Calculated properties

Q: What does optB88-vdW//rev-vdW-DF2 give for Ti(C$_6$H$_6$)$_2$ on (131)-oriented C54 TiSi$_2$ with a mixed Si/Ti terminating layer (crystal axes chosen so that a < b < c) (remark: the same calculation in rev-vdW-DF2 missed its lab check)?
A: The ΔE$_{ads}$ (negative for stable adsorption) is -1.49 eV and the ΔE$_f$ (vs. Ti(s), CH$_4$(g), H$_2$(g)) is 11.02 eV.

Q: What does optB88-vdW//rev-vdW-DF2 give for SiCl$_4$ on the Si-terminated tetragonal MoSi$_2$(112) surface at an initial Mo coverage of 19.4 atoms/nm² (1.24 nm² of surface per periodic cell) (remark: the same calculation in rev-vdW-DF2 missed its lab check on clean surfaces; an adsorbed state may be short-lived; it may split as it lands)?
A: The ΔE$_{ads}$ (negative for stable adsorption) is -1.09 eV.

Task: estimate the ωB97M-V//r²SCAN+rVV10 result for HBr on GaAs(100)-(2×2) whose outermost layer consists of As-S pairs (molecularly adsorbed at 0.78 per nm²) (remark: not checked against measurements).
Answer: binding energy to the surface (negative if bound) -0.35 eV

Q: What does RPBE//rev-vdW-DF2 give for Al(CH3)3 adsorbed on Al-terminated γ-TiAl(110) precovered with 8.8 CH3 per nm² (1.37 nm² of surface per periodic cell) (remark: the same calculation in rev-vdW-DF2 missed its lab check on clean surfaces; the surface itself rearranges; an adsorbed state may be short-lived; it may split as it lands; the layer has a lower arrangement that the search missed; the search may have missed a lower arrangement of the layer; may include a further rebuilding of the surface; the layer is metastable)?
A: The ΔE$_{ads}$ (negative for stable adsorption) is 0.16 eV.

Task: estimate the optB88-vdW//rev-vdW-DF2 result for SiH$_3$Cl on the Si-terminated (10$\bar{1}$2) surface of NbSi$_2$ precovered with 5.2 I/nm² (1.53 nm² of surface per periodic cell) (remark: the same calculation in rev-vdW-DF2 missed its lab check on clean surfaces).
Answer: ΔE$_{ads}$ (negative for stable adsorption) -0.56 eV

Task: estimate the r²SCAN+rVV10//rev-vdW-DF2 result for Ru(acac)3* on Ru(10$\bar{1}$5) with 5.9 Al* per nm² (1.69 nm² cell, acac: acetylacetonate) (remark: the same calculation in rev-vdW-DF2 missed its lab check on clean surfaces).
Answer: ΔE$_{ads}$ (negative for stable adsorption) -3.27 eV

Q: What does optB88-vdW//rev-vdW-DF2 give for Ru(chd)(CO)3 adsorbed on Al-terminated RuAl(100) precovered with 16.1 H per nm² (1.61 nm² cell, chd: 1,3-cyclohexadiene) (remark: the same calculation in rev-vdW-DF2 missed its lab check on clean surfaces)?
A: The ΔE$_{ads}$ (negative for stable adsorption) is -2.25 eV and the ΔΔE_ads vs. clean surface (positive = weaker binding) is -0.84 eV.

Q: What does HSE06-D3//r²SCAN+rVV10 give for hexafluorobutadiene adsorbed on α-cristobalite SiO2(101) with 4.9 F per nm² (molecularly adsorbed at 0.61 per nm²) (remark: not checked against measurements)?
A: The binding energy to the surface (negative if bound) is -0.36 eV.

Q: What does optB88-vdW//rev-vdW-DF2 give for H$_2$O on the Al-terminated (10$\bar{1}$1) surface of Ni$_2$Al$_3$ (remark: the same calculation in rev-vdW-DF2 missed its lab check)?
A: The ΔE$_{ads}$ (negative for stable adsorption) is -0.74 eV.

Task: estimate the HSE06-D3//r²SCAN+rVV10 result for MoO$_2$Cl$_2$ adsorbate on a GaN(10$\bar{1}$0) slab whose top Ga each carry one F and whose top N each carry one H (molecularly adsorbed at 1.01 per nm²) (remark: not checked against measurements; at best metastable, as a reacted form is lower in r2SCAN+rVV10).
Answer: binding energy to the surface (negative if bound) -1.16 eV

Q: What does rev-vdW-DF2 give for H2 adsorbed on Al-terminated Al3Ta(110) precovered with 15.8 Ta per nm² (1.4 nm² cell) (remark: this method missed its lab check on clean surfaces; an adsorbed state may be short-lived; it may split as it lands)?
A: The ΔE$_{ads}$ (negative for stable adsorption) is -0.39 eV.

Q: What does rev-vdW-DF2 give for Rh(acac)(CO)$_2$ on Rh(211) at a precoverage of 11.2 B per nm² (1.78 nm² cell, acac: acetylacetonate) (remark: this method missed its lab check on clean surfaces; the surface itself rearranges)?
A: The ΔE$_{ads}$ (negative for stable adsorption) is -3.36 eV.

Q: What does rev-vdW-DF2 give for atomic N adsorbed on bare tetragonal W2N(001), of the β-Mo2N type (areal density of adsorbates: 0.68 nm⁻²) (remark: the same calculation in r2SCAN+rVV10 missed its lab check; the surface is metastable, as it has a lower form)?
A: The binding energy to the surface (negative if bound) is -6.10 eV and the adsorption energy E$_{ads}$, with ½ E(N$_2$) as the adsorbate reference is -0.94 eV.

Q: What does RPBE-D3//r²SCAN+rVV10 give for Ge(100)-(2×1) with one OH and one H on each dimer (OH all on the same side of the row) and adsorbed NO (molecularly adsorbed at 0.78 per nm²) (remark: not checked against measurements; at best metastable, as a reacted form is lower in r2SCAN+rVV10)?
A: The binding energy to the surface (negative if bound) is -0.19 eV.

Q: What does RPBE-D3//r²SCAN+rVV10 give for adsorbed C$_2$H$_2$ on a bare monoclinic HfO$_2$ ($\bar{1}$11) surface (molecularly adsorbed at 0.76 per nm²)?
A: The binding energy to the surface (negative if bound) is -0.84 eV.

Task: estimate the r²SCAN+rVV10 result for MoCl$_5$ on clean Al(111) (molecularly adsorbed at 0.91 per nm²) (remark: this method missed its lab check).
Answer: binding energy to the surface (negative if bound) -3.80 eV

Task: estimate the r²SCAN+rVV10 result for atomic N adsorbed on fluorinated bixbyite In2O3(111), with 10.1 F per nm² (coverage 0.56 per nm²) (remark: not checked against measurements; the gap nearly closes, so it's sensitive to the cell and method; one of several forms of this termination; a bond of the surface opens).
Answer: binding energy to the surface (negative if bound) -1.42 eV and adsorption energy E$_{ads}$, with ½ E(N$_2$) as the adsorbate reference 3.38 eV

Q: What does optB88-vdW//rev-vdW-DF2 give for CpH/Ir(100) (remark: the same calculation in rev-vdW-DF2 missed its lab check)?
A: The ΔE$_{ads}$ (negative for stable adsorption) is -2.91 eV and the ΔE$_{form}$ (ref. CH$_4$(g) and H$_2$(g)) is 3.06 eV.

Q: What does optB88-vdW//rev-vdW-DF2 give for H2 adsorbed on Al-terminated NiAl(100) (remark: the same calculation in rev-vdW-DF2 missed its lab check)?
A: The ΔE$_{ads}$ (negative for stable adsorption) is -0.05 eV.

Task: estimate the optB88-vdW//rev-vdW-DF2 result for atomic Cl adsorbed on Ni/Si-terminated NiSi(111) precovered with 1.9 (EtCp) per nm² (1.54 nm² cell) (remark: the same calculation in rev-vdW-DF2 missed its lab check on clean surfaces).
Answer: ΔE$_{ads}$ (negative for stable adsorption) -3.94 eV

Q: What does r²SCAN+rVV10 give for GaMe3 adsorbed on InP(100)-(2×2), ending in P dimers with one H each (molecularly adsorbed at 0.72 per nm²) (remark: not checked against measurements; at best metastable, as a reacted form is lower in r2SCAN+rVV10)?
A: The binding energy to the surface (negative if bound) is -0.96 eV.

Task: estimate the r²SCAN+rVV10//rev-vdW-DF2 result for Mo(CH$_2$CHCH$_2$)$_4$ adsorbed on Mo(110) with a precoverage of 2.9 CH$_2$CHCH$_2$ nm⁻² (1.75 nm² of surface per periodic cell) (remark: the same calculation in rev-vdW-DF2 missed its lab check on clean surfaces; the layer rearranges into a higher form than its reference, and a lower one may exist; the search may have missed a lower arrangement of the layer).
Answer: ΔE$_{ads}$ (negative for stable adsorption) -1.22 eV

Task: estimate the RPBE//rev-vdW-DF2 result for SiH3CH3 adsorbed on Ru/Si-terminated CsCl-type RuSi(110) precovered with 6.2 CO per nm² (0.97 nm² of surface per periodic cell) (remark: the same calculation in rev-vdW-DF2 missed its lab check on clean surfaces; it may split as it lands).
Answer: ΔE$_{ads}$ (negative for stable adsorption) 0.09 eV and ΔΔE_ads vs. clean surface (positive = weaker binding) 0.97 eV

Q: What does rev-vdW-DF2//r²SCAN+rVV10 give for HNMe2 adsorbed on AlN(10-10), with one F on each top Al and one H on each top N (molecularly adsorbed at 1.08 per nm²) (remark: not checked against measurements)?
A: The binding energy to the surface (negative if bound) is -0.79 eV.

Task: estimate the rev-vdW-DF2 result for a single F atom bound to the Si-terminated tetragonal WSi$_2$(112) slab already carrying 4.8 Cl adatoms per nm² (1.24 nm² of surface per periodic cell) (remark: this method missed its lab check on clean surfaces; the surface itself rearranges; the layer rearranges into a higher form than its reference, and a lower one may exist).
Answer: ΔE$_{ads}$ (negative for stable adsorption) -4.93 eV and ΔΔE_ads vs. clean surface (positive = weaker binding) 0.72 eV

Q: What does optB88-vdW//rev-vdW-DF2 give for CH$_3$CH$_2$CH$_2$N(CH$_3$)CH$_3$ on the (101) face of Al/Cu-terminated θ-CuAl$_2$ (remark: the same calculation in rev-vdW-DF2 missed its lab check)?
A: The ΔE$_{ads}$ (negative for stable adsorption) is -1.26 eV and the formation energy relative to CH$_4$(g), NH$_3$(g) and H$_2$(g) is 2.56 eV.

Task: estimate the optB88-vdW//rev-vdW-DF2 result for CH3NCH2 adsorbed on Si-terminated Mo3Si(110) precovered with 11.8 Si per nm² (1.35 nm² cell) (remark: the same calculation in rev-vdW-DF2 missed its lab check on clean surfaces).
Answer: ΔE$_{ads}$ (negative for stable adsorption) -1.83 eV and ΔΔE_ads vs. clean surface (positive = weaker binding) -0.17 eV

Q: What does HSE06-D3//r²SCAN+rVV10 give for Hf(NEtMe)4 adsorbed on bare hexagonal La2O3(0001) (coverage 0.83 per nm², intact) (remark: not checked against measurements)?
A: The binding energy to the surface (negative if bound) is -3.25 eV.

Task: estimate the RPBE-D3//r²SCAN+rVV10 result for NH$_2$ adsorbed on Br-terminated Si(100)-(2×1) with one Br per dimer atom (molecularly adsorbed at 0.85 per nm²) (remark: not checked against measurements; at best metastable, as a reacted form is lower in r2SCAN+rVV10; a bond of the surface opens).
Answer: binding energy to the surface (negative if bound) -1.26 eV

Task: estimate the optB88-vdW//rev-vdW-DF2 result for AlCl3 adsorbed on the CH2CHCH2-precovered (3.3 nm⁻²), Al/Co-terminated CoAl(110) surface (A = 0.91 nm²) (remark: the same calculation in rev-vdW-DF2 missed its lab check on clean surfaces).
Answer: ΔE$_{ads}$ (negative for stable adsorption) -2.30 eV

Q: What does r²SCAN+rVV10//rev-vdW-DF2 give for F atom adsorbed on the Pt(111) surface (remark: the same calculation in rev-vdW-DF2 missed its lab check)?
A: The ΔE$_{ads}$ (negative for stable adsorption) is -3.01 eV and the ΔE$_{form}$ (ref. HF(g) and H$_2$(g)) is 0.66 eV.

Q: What does HSE06-D3//r²SCAN+rVV10 give for CF2 adsorbed on fluorinated MgO(111), with 13.1 bridging F per nm² (coverage 1.09 per nm², intact) (remark: not checked against measurements)?
A: The binding energy to the surface (negative if bound) is -0.15 eV.